Task: estimate the r²SCAN on HSE06 geometries result for the (Zn_Ga–Ti_Ga) defect complex in beta-Ga2O3 (charge +1, spin 1/2, on the Ga site with 4 O at a mean 1.84 Å and the Ga site with 6 O at a mean 2.00 Å, about C1 symmetry, nucleus: Ga with 4 O at 1.83 to 1.87 Å, 3.29 Å from the atom with the most spin) (remark: the isotropic part lacks core polarization; in a test radical the isotropic part was over 25% off the all-electron value).
Answer: isotropic ⁶⁹Ga hyperfine coupling a -32.9 MHz and axial ⁶⁹Ga hyperfine coupling b (A∥ = a + 2b) 0.68 MHz

Q: What does DD-PBE0 on HSE06 geometries give for the (Mg_Ga–Cd_Ga) defect complex in wurtzite GaN (charge 0, spin 1, about Cs symmetry, nucleus: Ga with 4 N at 1.92 to 1.94 Å, 1.92 Å from the atom with the most spin, mean of 2 alike) (remark: the isotropic part lacks core polarization)?
A: The isotropic ⁶⁹Ga hyperfine coupling a is -48.4 MHz and the axial ⁶⁹Ga hyperfine coupling b (A∥ = a + 2b) is -0.67 MHz.

Q: What does HSE06 give for the (Ga_Al–C_Al) defect complex in alpha-Al2O3 in R-3c (charge 0, spin 1/2, about C1 symmetry, nucleus: Ga with 6 O at 1.79 to 2.23 Å, part of the defect, 3.18 Å from the atom with the most spin) (remark: this charge is never the stable one; the isotropic part lacks core polarization)?
A: The isotropic ⁶⁹Ga hyperfine coupling a is 62.3 MHz and the axial ⁶⁹Ga hyperfine coupling b (A∥ = a + 2b) is 3.17 MHz.

Task: estimate the r²SCAN on HSE06 geometries result for the (Te_As–O_As) defect complex in ZB GaAs (charge +1, spin 1/2, about C1 symmetry, nucleus: Ga with 1 O at 1.97 Å, 2 As at 2.44 to 2.48 Å and 1 Te at 2.74 Å, 3.84 Å from the atom with the most spin) (remark: this charge is never the stable one; the isotropic part lacks core polarization; in a test radical the isotropic part was over 25% off the all-electron value).
Answer: isotropic ⁶⁹Ga hyperfine coupling a 145 MHz and axial ⁶⁹Ga hyperfine coupling b (A∥ = a + 2b) 3.37 MHz

Task: estimate the r²SCAN on HSE06 geometries result for the (Zn_Ga–Li_Zn) defect complex in InGaZnO4 in P2/m (Ga and Zn ordered in rows, charge -1, spin 1/2, about C1 symmetry, nucleus: Ga with 4 O at 1.83 to 1.88 Å, 2.65 Å from the atom with the most spin) (remark: the isotropic part lacks core polarization; in a test radical the isotropic part was over 25% off the all-electron value).
Answer: isotropic ⁶⁹Ga hyperfine coupling a -40.7 MHz and axial ⁶⁹Ga hyperfine coupling b (A∥ = a + 2b) 0.25 MHz

Q: What does r²SCAN on HSE06 geometries give for Ga on Zr's site next to Ta on Zr's site in monoclinic ZrO2 in P21/c (charge +1, spin 1/2, about C1 symmetry, nucleus: Ga with 6 O at 1.91 to 2.15 Å, part of the defect, 2.15 Å from the atom with the most spin) (remark: a lower, rearranged state exists; the isotropic part lacks core polarization; in a test radical the isotropic part was over 25% off the all-electron value)?
A: The isotropic ⁶⁹Ga hyperfine coupling a is -45.6 MHz and the axial ⁶⁹Ga hyperfine coupling b (A∥ = a + 2b) is -0.97 MHz.

Q: What does HSE06 give for the (K_i–Ga_Si) defect complex in alpha-quartz SiO2 (charge +1, spin 1/2, about C1 symmetry, nucleus: Ga with 4 O at 1.75 to 1.93 Å, part of the defect, 1.93 Å from the atom with the most spin) (remark: HSE06, which gave the structure, may spread the hole too far; the isotropic part lacks core polarization)?
A: The isotropic ⁶⁹Ga hyperfine coupling a is -77.9 MHz and the axial ⁶⁹Ga hyperfine coupling b (A∥ = a + 2b) is -1.64 MHz.